Calculated properties

Formula	Space group	Theory	Result
Ga4Cu2La3	C2/m	DFT-r2SCAN	E_form -0.56 eV per atom
TlCu4Se3	P4/mmm	DFT-r2SCAN	total DOS at the Fermi energy calculated with SOC 0.35 per eV per atom
AlAg5Sc6	Cmmm	DFT-r2SCAN	E_form -0.30 eV per atom
Ca2ZrRuO6	P21/c	DFT-r2SCAN	C11 261 GPa; C12 147 GPa; C13 110 GPa; C22 268 GPa; C23 128 GPa; C33 283 GPa
C16H14FeN5O3S	P-1	r²SCAN+rVV10	volume 10.4 Å³/atom
ZnHf4N2	Cmcm	DFT-r2SCAN	mean Bader basin volume V_Bader of Hf 14.5 Å^3; mean Bader basin volume V_Bader of Zn 21.4 Å^3; mean Bader basin volume V_Bader of N 12.4 Å^3
Mg4Y3S8	C2/m	DFT-r2SCAN	Drude plasma frequency 2.56 eV; Fermi-surface rms average of v_F 5.90 ×10⁵ m/s; bulk resistivity × electron mean free path 46.3 ×10⁻¹⁶ Ω m²; smallest intraband plasma frequency 1.48 eV; max. plasma freq. 3.08 eV; resistivity scaling figure of merit ρλ for the best axis 33.6 ×10⁻¹⁶ Ω m²
MgHg4Te5	P3m1	r²SCAN+rVV10	mercury 5d occupation number per atom 10; occupied Hg 5d band center relative to the Fermi level -7.05 eV; tellurium 5s occupation number per atom 1.9; occupied Te 5s band center relative to the Fermi level -11.30 eV; tellurium 5p occupation number per atom 4.9; occupied Te 5p band center relative to the Fermi level -2.42 eV